Relaxed structures from a DFT study of interstitial Mg at the threading screw (c-type) dislocation in AlN (P63mc)

They can include metastable forms and reference structures, such as a clean host or a free molecule. Learned potentials proposed many of the starting structures, and made any amorphous part.

The defect in the dipole's cell (Al336MgN336, charge +2), relaxed in r2SCAN:
673
Lattice="17.0646 -18.8737 2.4891 20.2065 18.8737 -2.4891 0 0 9.9566" pbc="T T T"
N 26.646 11.688 -1.415
N 15.864 14.314 -1.361
N 17.384 11.668 -1.342
N 20.46 11.7 -1.213
N 23.551 11.706 -1.238
N 18.91 14.415 -1.123
N 22.007 14.414 -1.064
Al 14.229 9.885 -1.022
Al 26.668 9.895 -0.864
Al 15.796 7.221 -0.82
Al 17.352 9.88 -0.768
Al 15.807 12.53 -0.835
N 20.445 17.122 -0.826
Al 25.09 7.227 -0.723
Al 20.447 9.896 -0.654
Al 23.551 9.908 -0.685
Al 25.119 12.59 -0.678
Al 18.891 7.193 -0.639
Al 21.991 7.205 -0.605
Al 18.899 12.589 -0.638
Al 22.006 12.596 -0.582
Al 17.34 15.275 -0.551
Al 17.335 4.506 -0.545
Al 23.532 4.519 -0.481
Al 20.432 4.505 -0.445
Al 20.455 15.286 -0.412
Al 18.882 1.813 -0.211
Al 21.971 1.816 -0.185
N 4.92 4.518 -0.118
Al 1.814 0.891 0.066
Al 4.908 0.891 0.076
Al 35.972 0.879 0.103
N 7.984 4.624 0.091
Al 14.113 -0.919 0.205
Al 23.494 -0.88 0.168
Al 7.946 0.933 0.242
Al 32.786 0.894 0.245
N 9.337 2.084 0.171
N 32.756 4.44 0.21
Al 26.527 -0.944 0.41
N 30.77 1.559 0.383
N 9.598 7.214 0.404
Al 15.764 -3.578 0.503
Al 6.461 3.603 0.472
N 11.068 -4.502 0.602
Al 25.057 -3.599 0.574
N 11.16 4.51 0.588
N 11.15 9.896 0.552
N 29.741 -4.492 0.695
Al 11.063 1.502 0.674
N 29.675 4.481 0.728
Al 12.666 -3.526 0.829
Al 29.642 -1.605 0.81
Al 7.981 6.354 0.807
N 12.708 7.208 0.762
Al 26.595 -6.346 0.918
Al 9.45 3.779 0.879
N 28.18 7.194 0.903
N 14.257 9.896 0.878
Al 28.04 -3.773 1.025
N 12.872 1.964 1.04
Al 31.248 3.539 1.004
N 26.632 9.883 1.036
N 7.981 -4.482 1.053
N 31.459 -1.97 1.058
N 14.278 4.555 1.102
N 15.814 7.21 1.08
N 17.364 9.892 1.13
N 15.822 12.577 1.057
Al 11.134 -6.281 1.183
N 9.566 -1.732 1.216
N 26.586 4.527 1.175
Al 11.117 6.306 1.169
N 25.064 7.209 1.172
N 20.447 9.9 1.247
N 23.535 9.908 1.215
N 25.093 12.602 1.224
Al 9.576 -8.984 1.329
Al 29.73 -6.313 1.283
N 4.904 -4.468 1.339
Al 29.773 6.304 1.299
N 18.896 7.182 1.26
N 21.984 7.193 1.295
Al 12.671 8.997 1.321
N 18.91 12.609 1.261
N 21.998 12.611 1.317
N 17.362 15.317 1.341
N 17.339 4.474 1.354
N 23.522 4.489 1.419
Al 9.568 -3.61 1.507
N 6.434 -1.768 1.518
N 28.029 1.86 1.495
N 20.431 4.477 1.456
Al 28.22 9 1.481
Al 14.229 11.682 1.467
N 20.457 15.311 1.486
Al 8.019 -6.291 1.553
Al 31.351 -3.718 1.608
N 34.384 -1.723 1.577
N 15.762 1.748 1.59
N 25.029 1.786 1.641
Al 12.7 3.682 1.562
Al 14.232 6.344 1.579
Al 15.787 9.003 1.62
N 3.353 -1.761 1.651
N 18.869 1.77 1.69
N 21.967 1.776 1.716
Al 28.151 3.738 1.732
Al 26.634 6.349 1.678
Al 25.094 9.01 1.733
Al 17.35 11.677 1.737
Al 26.653 11.665 1.668
Al 15.775 14.369 1.702
Al 17.327 6.296 1.82
Al 18.892 8.987 1.801
Al 21.993 9.001 1.842
Al 23.553 11.698 1.841
Al 6.473 -3.601 1.909
Al 15.763 3.606 1.923
Al 20.433 6.298 1.928
Al 23.534 6.313 1.889
Al 20.449 11.691 1.864
N 17.299 -0.929 2.005
N 20.42 -0.92 2.01
N 1.809 0.934 1.963
N 4.91 0.937 1.98
Al 29.506 0.899 2.034
N 35.963 0.947 1.986
Al 25.067 3.629 2.02
Al 18.895 14.382 1.952
Al 22.008 14.386 2.013
Al 3.362 -3.591 2.062
N 14.09 -0.977 2.126
N 23.522 -0.921 2.072
N 7.951 0.945 2.106
N 32.756 1.052 2.147
Al 18.868 3.603 2.093
Al 21.97 3.609 2.123
Al 7.892 -0.881 2.214
Al 10.679 -0.717 2.199
Al 14.126 0.948 2.196
N 18.869 -14.367 2.315
N 18.87 -3.608 2.277
N 21.986 -3.605 2.309
Al 4.902 -0.903 2.322
N 26.556 -0.914 2.256
Al 32.798 -0.937 2.256
Al 35.961 -0.9 2.347
Al 20.467 17.071 2.252
N 15.728 -14.377 2.398
N 15.751 -3.618 2.398
Al 1.807 -0.901 2.352
N 29.521 -0.84 2.423
Al 17.303 0.911 2.351
Al 20.409 0.913 2.398
Al 23.492 0.918 2.416
Al 26.497 0.914 2.367
N 10.978 1 2.435
N 6.478 3.629 2.377
N 17.312 -11.687 2.506
N 20.429 -11.67 2.48
N 18.874 -8.985 2.522
N 17.317 -6.299 2.5
N 20.431 -6.289 2.454
N 25.099 -3.603 2.479
N 23.527 -11.633 2.605
N 15.762 -9.006 2.633
N 21.984 -8.967 2.561
N 23.547 -6.288 2.56
N 14.185 -11.697 2.689
N 25.104 -8.976 2.747
N 14.207 -6.341 2.695
N 12.638 -3.682 2.734
Al 15.735 -1.767 2.738
Al 18.859 -1.78 2.685
Al 21.963 -1.78 2.719
Al 3.371 1.792 2.656
Al 34.455 1.814 2.728
N 9.555 3.702 2.738
N 8.026 6.334 2.707
Al 20.43 -15.286 2.84
N 26.655 -6.285 2.821
Al 6.445 1.793 2.764
Al 17.324 -15.285 2.851
N 12.64 -8.997 2.889
Al 20.423 -4.475 2.934
N 28.185 -3.584 2.909
Al 25.045 -1.781 2.873
N 31.306 3.721 2.873
Al 14.206 -15.29 3.019
Al 18.883 -12.588 3.024
N 11.068 -11.688 3.005
Al 17.324 -4.477 2.978
Al 23.525 -4.478 3.035
Al 9.496 1.856 3.038
Al 4.918 4.495 2.958
Al 15.779 -12.592 3.126
Al 21.977 -12.578 3.075
Al 17.337 -9.893 3.143
Al 20.431 -9.879 3.11
Al 18.881 -7.18 3.079
Al 21.975 -7.171 3.114
N 11.085 -6.303 3.083
N 11.158 6.283 3.069
Al 23.518 -9.86 3.23
N 9.535 -8.991 3.227
Al 15.79 -7.203 3.198
N 29.762 -6.293 3.177
Al 14.241 -4.537 3.182
Al 28.147 -1.725 3.158
Al 7.981 4.529 3.223
Al 32.937 4.579 3.249
N 29.735 6.322 3.199
N 12.707 8.977 3.222
Al 14.229 -9.891 3.325
Al 25.073 -7.182 3.299
Al 26.606 -4.487 3.342
Al 12.727 -1.957 3.32
Al 12.66 -12.592 3.378
N 9.427 -3.722 3.377
N 31.33 -3.647 3.448
Al 31.456 1.997 3.422
N 28.19 9 3.381
N 14.266 11.671 3.367
Al 26.631 -9.875 3.483
Al 12.681 -7.198 3.481
N 7.959 -6.327 3.453
N 12.668 3.523 3.459
N 14.248 6.273 3.473
Al 9.566 7.197 3.475
N 15.809 8.975 3.519
Al 11.124 -9.888 3.632
Al 28.18 -7.192 3.602
N 28.077 3.786 3.571
N 26.6 6.353 3.576
N 25.077 9.01 3.632
Al 11.122 9.887 3.632
N 17.381 11.667 3.633
N 26.636 11.679 3.569
N 15.865 14.348 3.601
Al 11.103 -4.508 3.667
Al 11.074 4.5 3.686
N 17.347 6.268 3.719
N 18.91 8.972 3.7
N 21.997 8.99 3.743
N 23.55 11.708 3.742
Al 9.569 -7.199 3.842
Al 29.747 -4.515 3.766
N 6.433 -3.571 3.818
N 10.968 -1.372 3.797
N 29.701 1.443 3.78
N 15.783 3.562 3.813
Al 29.751 4.566 3.801
N 20.443 6.274 3.827
N 23.53 6.287 3.789
N 20.463 11.692 3.766
N 25.071 3.593 3.924
Al 12.661 7.19 3.852
N 18.928 14.389 3.857
N 22.017 14.41 3.915
N 3.344 -3.565 3.962
N 18.883 3.574 3.99
N 21.979 3.577 4.021
Al 28.209 7.229 3.976
Al 14.227 9.877 3.958
N 7.912 -0.862 4.061
N 32.894 -0.79 4.127
N 14.119 0.865 4.11
Al 26.657 9.895 4.12
Al 15.805 12.546 4.116
Al 7.971 -4.587 4.169
Al 9.292 -2.051 4.199
Mg 30.999 -1.743 4.215
N 4.891 -0.869 4.221
N 35.981 -0.862 4.239
N 17.306 0.877 4.243
N 26.573 0.898 4.219
Al 14.192 4.486 4.155
Al 15.772 7.188 4.157
Al 17.343 9.873 4.206
N 20.489 17.105 4.152
N 1.809 -0.869 4.25
N 20.427 0.884 4.296
N 23.527 0.889 4.315
Al 12.442 1.763 4.264
Al 27.978 2.061 4.263
Al 26.581 4.628 4.302
Al 18.879 7.187 4.337
Al 25.073 7.243 4.259
Al 20.443 9.891 4.325
Al 23.544 9.912 4.296
Al 18.903 12.574 4.342
Al 25.117 12.594 4.302
Al 4.906 -4.493 4.417
Al 17.306 4.494 4.43
Al 21.982 7.205 4.375
Al 22.006 12.594 4.397
Al 17.366 15.242 4.43
Al 20.42 4.502 4.533
Al 23.52 4.518 4.497
N 15.807 -1.822 4.633
N 18.899 -1.806 4.584
N 22.025 -1.8 4.62
Al 34.396 -1.815 4.635
N 3.407 1.822 4.554
Al 15.699 1.803 4.609
N 34.545 1.883 4.596
Al 20.468 15.276 4.564
N 20.433 -15.252 4.739
N 17.319 -15.245 4.748
Al 3.361 -1.801 4.736
Al 6.442 -1.801 4.655
N 6.536 1.817 4.665
N 20.451 -4.488 4.835
N 25.197 -1.788 4.779
Al 18.852 1.81 4.759
Al 21.965 1.816 4.798
Al 25.062 1.832 4.76
N 14.205 -15.213 4.901
N 18.883 -12.566 4.923
N 17.336 -4.502 4.877
N 23.582 -4.481 4.94
N 9.719 1.86 4.896
N 4.952 4.51 4.86
N 15.769 -12.558 5.024
N 21.992 -12.559 4.976
N 17.334 -9.886 5.042
N 20.442 -9.872 5.01
N 18.89 -7.186 4.979
N 22.003 -7.173 5.015
Al 1.86 0.892 5.043
Al 17.343 -17.076 5.147
N 23.549 -9.861 5.128
N 15.792 -7.221 5.096
N 14.269 -4.612 5.077
Al 17.345 -0.88 5.077
Al 20.443 -0.879 5.087
Al 23.565 -0.871 5.149
Al 33.153 0.82 5.096
Al 4.958 0.887 5.065
Al 36.071 0.896 5.058
N 8.067 4.521 5.113
N 32.956 4.658 5.14
N 14.214 -9.868 5.222
N 25.12 -7.179 5.196
N 26.709 -4.473 5.232
N 12.913 -2.073 5.154
N 28.535 -1.687 5.202
Al 14.304 -0.922 5.23
Al 8.145 0.927 5.171
N 12.657 -12.517 5.263
Al 26.76 -0.861 5.319
N 31.675 2.119 5.289
Al 18.891 -14.382 5.393
N 26.667 -9.88 5.381
N 12.651 -7.202 5.383
Al 18.89 -3.573 5.355
Al 21.995 -3.573 5.386
N 9.613 7.2 5.372
Al 15.8 -14.372 5.484
N 11.093 -9.881 5.532
N 28.231 -7.195 5.5
Al 20.438 -6.269 5.533
Al 15.792 -3.591 5.464
Al 6.49 3.586 5.467
N 11.155 9.883 5.531
Al 17.347 -11.682 5.585
Al 20.437 -11.677 5.558
Al 18.891 -8.976 5.6
Al 21.982 -8.966 5.641
Al 17.344 -6.279 5.573
Al 23.541 -6.27 5.642
N 11.09 -4.5 5.566
Al 25.107 -3.569 5.576
Al 29.883 1.494 5.596
N 11.183 4.505 5.579
Al 23.52 -11.661 5.692
Al 15.804 -8.992 5.712
N 9.539 -7.196 5.742
N 29.822 -4.509 5.669
Al 11.184 -1.496 5.651
N 29.743 4.543 5.695
N 12.706 7.192 5.749
Al 14.251 -11.654 5.759
Al 25.085 -8.977 5.824
Al 14.271 -6.342 5.788
Al 9.587 3.531 5.802
Al 8.023 6.298 5.778
Al 26.647 -6.285 5.89
Al 12.8 -3.768 5.862
Al 28.246 -3.561 5.921
Al 31.458 3.917 5.891
N 28.187 7.217 5.88
N 14.259 9.879 5.856
Al 12.685 -8.983 5.968
N 9.376 -1.956 6.012
N 14.266 4.485 6.037
N 26.642 9.908 6.019
N 15.841 12.537 6.016
Al 11.134 -11.658 6.091
Al 11.132 -6.294 6.148
N 7.969 -4.545 6.073
N 28.146 1.924 6.13
N 15.808 7.186 6.053
N 17.368 9.873 6.104
N 12.682 1.734 6.206
N 26.613 4.551 6.198
Al 11.115 6.285 6.159
N 18.9 7.178 6.237
N 25.074 7.218 6.157
N 20.45 9.9 6.226
N 23.539 9.914 6.195
N 18.909 12.609 6.244
N 25.103 12.616 6.201
Al 9.575 -8.978 6.304
Al 29.744 -6.302 6.264
N 4.905 -4.462 6.317
N 31.433 -1.832 6.339
N 17.341 4.476 6.332
Al 29.777 6.344 6.284
N 21.99 7.192 6.275
Al 12.673 8.983 6.3
N 22.002 12.615 6.297
N 17.351 15.325 6.344
N 20.441 4.476 6.434
N 23.538 4.483 6.397
Al 14.238 11.661 6.439
Al 9.546 -3.673 6.536
Al 31.358 -3.672 6.543
N 34.487 -1.81 6.537
N 15.813 1.775 6.512
Al 12.68 3.616 6.491
Al 14.227 6.297 6.532
Al 28.226 9.018 6.46
N 20.46 15.315 6.464
Al 8.012 -6.33 6.556
N 3.379 -1.76 6.637
N 6.486 -1.739 6.551
Al 28.189 3.676 6.627
Al 15.787 8.984 6.594
Al 26.675 11.702 6.647
Al 29.896 -1.037 6.732
N 18.892 1.773 6.66
N 22 1.776 6.697
N 25.13 1.769 6.66
Al 26.649 6.362 6.666
Al 25.102 9.022 6.712
Al 17.362 11.652 6.716
Al 15.839 14.272 6.71
Al 17.33 6.295 6.798
Al 18.898 8.981 6.78
Al 21.998 9.002 6.82
Al 20.454 11.693 6.844
Al 23.562 11.706 6.819
Al 6.48 -3.595 6.889
N 33.256 0.808 6.939
N 1.864 0.931 6.943
Al 15.771 3.61 6.9
Al 20.438 6.297 6.905
Al 23.543 6.312 6.864
Al 18.902 14.388 6.936
N 17.381 -17.04 7.04
Al 3.369 -3.59 7.045
N 17.345 -0.927 6.983
N 20.452 -0.918 6.986
N 23.574 -0.918 7.04
N 4.965 0.939 6.959
N 36.09 0.928 6.959
Al 25.095 3.627 6.995
Al 22.015 14.392 6.992
Al 32.954 -0.976 7.149
N 14.299 -0.94 7.096
N 8.166 0.984 7.091
Al 18.877 3.605 7.066
Al 21.984 3.609 7.102
Al 8.118 -0.938 7.162
N 26.772 -0.935 7.229
Al 11.574 0.713 7.186
N 30.317 0.747 7.185
Al 14.357 0.887 7.205
Al 31.809 1.83 7.158
Al 20.464 17.078 7.229
N 18.902 -14.361 7.293
N 18.889 -3.606 7.256
N 22.004 -3.603 7.285
Al 1.835 -0.903 7.332
Al 4.943 -0.901 7.306
Al 36.01 -0.917 7.301
Al 17.343 0.914 7.324
Al 26.735 0.98 7.292
N 15.796 -14.344 7.383
N 20.441 -6.289 7.432
N 15.776 -3.619 7.37
N 11.267 -1.005 7.42
Al 20.433 0.915 7.373
Al 23.544 0.92 7.382
N 6.502 3.626 7.362
N 17.338 -11.67 7.485
N 20.447 -11.671 7.459
N 18.887 -8.981 7.501
N 21.996 -8.975 7.54
N 17.331 -6.296 7.475
N 23.556 -6.287 7.54
N 25.123 -3.598 7.467
N 23.554 -11.666 7.588
N 15.781 -8.983 7.613
Al 3.409 1.792 7.632
N 14.239 -11.626 7.661
N 25.108 -8.989 7.721
N 14.226 -6.323 7.689
N 12.696 -3.697 7.722
Al 18.888 -1.778 7.666
Al 21.99 -1.777 7.693
Al 6.522 1.776 7.7
Al 34.597 1.756 7.749
N 9.614 3.686 7.707
N 8.039 6.343 7.669
Al 17.365 -15.28 7.831
Al 20.457 -15.286 7.818
N 26.662 -6.321 7.78
N 28.237 -3.653 7.814
Al 15.808 -1.782 7.759
Al 25.099 -1.757 7.811
N 31.377 3.538 7.777
N 12.65 -8.978 7.869
Al 20.435 -4.474 7.912
Al 4.931 4.488 7.94
Al 14.282 -15.261 7.974
Al 18.899 -12.584 8.002
N 11.098 -11.661 7.999
N 11.091 -6.275 8.049
Al 17.34 -4.479 7.953
Al 23.534 -4.475 8.017
Al 12.755 -1.851 8.026
Al 15.805 -12.568 8.099
Al 21.992 -12.587 8.057
Al 17.348 -9.883 8.124
Al 20.439 -9.881 8.089
Al 18.889 -7.178 8.058
Al 21.983 -7.175 8.092
N 11.162 6.305 8.06
Al 23.53 -9.882 8.205
N 9.541 -8.967 8.206
Al 15.805 -7.19 8.186
N 29.773 -6.313 8.166
Al 14.272 -4.518 8.209
Al 8.011 4.543 8.152
N 29.745 6.233 8.182
N 12.709 8.989 8.199
Al 14.252 -9.853 8.308
Al 25.075 -7.199 8.27
Al 26.619 -4.534 8.265
Al 9.527 1.964 8.295
Al 32.926 4.469 8.272
N 14.263 11.68 8.34
Al 12.741 -12.49 8.373
N 31.399 -3.746 8.442
N 9.579 -3.519 8.433
Al 28.041 -1.949 8.408
N 12.822 3.724 8.361
N 14.288 6.33 8.433
N 28.2 8.977 8.359
Al 26.633 -9.891 8.458
Al 12.686 -7.181 8.455
N 7.999 -6.266 8.451
N 28.152 3.553 8.546
Al 9.567 7.199 8.459
N 15.819 8.996 8.494
Al 11.131 -9.863 8.613
Al 28.181 -7.208 8.582
Al 11.148 4.516 8.646
N 26.632 6.313 8.559
N 25.09 9.001 8.609
Al 11.119 9.88 8.611
Al 11.175 -4.49 8.665
Al 29.746 -4.545 8.748
N 17.359 6.279 8.7
N 18.916 8.976 8.68
N 22.001 8.991 8.72
Al 9.586 -7.176 8.833
N 6.462 -3.554 8.78
N 29.825 -1.236 8.768
N 11.284 1.369 8.782
N 15.814 3.576 8.81
Al 29.809 4.449 8.777
N 20.452 6.276 8.805
N 23.541 6.284 8.763
Al 12.678 7.206 8.819
N 3.358 -3.562 8.943
Al 30.291 0.507 8.936
N 25.081 3.58 8.893
N 18.901 3.575 8.966
N 21.991 3.578 9
Al 28.23 7.2 8.963
Al 8.051 -4.475 9.127
N 8.126 -0.858 9.076
N 32.855 -0.79 9.051
N 14.34 0.865 9.053
Al 31.532 -2.068 9.176
Al 9.799 -1.753 9.229
N 1.813 -0.869 9.232
N 4.939 -0.867 9.199
N 35.968 -0.86 9.207
N 17.359 0.878 9.223
N 26.653 0.875 9.216
Al 12.958 2.056 9.185
Al 14.275 4.595 9.155
Al 26.62 4.575 9.244
N 20.438 0.882 9.271
N 23.525 0.876 9.276
Al 4.932 -4.479 9.393
N 3.359 1.821 9.531
Al 6.544 -1.792 9.572
N 18.862 -1.807 9.566
N 21.973 -1.807 9.592
Al 34.407 -1.775 9.637
N 6.447 1.833 9.595
Al 27.932 2.061 9.637
N 17.341 -15.252 9.733
N 20.451 -15.252 9.718
Al 3.385 -1.796 9.707
N 15.725 -1.809 9.661
N 25.055 -1.813 9.704
Al 15.805 1.81 9.651
Al 25.049 1.824 9.702
N 34.334 1.804 9.654
N 20.426 -4.492 9.813
N 14.227 -15.283 9.881
N 18.884 -12.566 9.902
N 17.306 -4.497 9.856
N 23.536 -4.5 9.915
N 12.544 -1.857 9.884
N 15.766 -12.57 10
N 21.995 -12.566 9.956
N 17.322 -9.883 10.023
N 20.435 -9.875 9.989
N 18.874 -7.185 9.959
N 21.986 -7.181 9.991
Al 17.399 -17.083 10.132
N 23.539 -9.872 10.103
N 15.762 -7.2 10.083
N 14.188 -4.517 10.1
Al 17.302 -0.878 10.067
Al 20.41 -0.881 10.066
N 14.203 -9.886 10.209
N 25.084 -7.219 10.169
N 26.596 -4.604 10.163
N 27.93 -2.082 10.223
N 12.659 -12.595 10.275
Al 18.867 -3.575 10.334
Al 18.901 -14.382 10.372
N 26.662 -9.883 10.36
N 12.635 -7.202 10.353
Al 21.966 -3.577 10.365
Al 15.801 -14.386 10.452
Al 20.437 -11.679 10.536
N 11.09 -9.905 10.511
N 28.212 -7.204 10.483
Al 20.424 -6.273 10.511
Al 17.341 -11.685 10.563
Al 18.882 -8.977 10.579
Al 21.975 -8.972 10.617
Al 17.327 -6.276 10.557
Al 23.521 -6.284 10.616
Al 23.523 -11.667 10.662
Al 15.787 -8.986 10.694
N 9.543 -7.195 10.729
Al 14.245 -11.682 10.751
Al 25.07 -8.997 10.802
Al 14.227 -6.293 10.761
Al 12.677 -8.986 10.947
Al 11.13 -11.693 11.068
N 17.302 -17.054 12.033
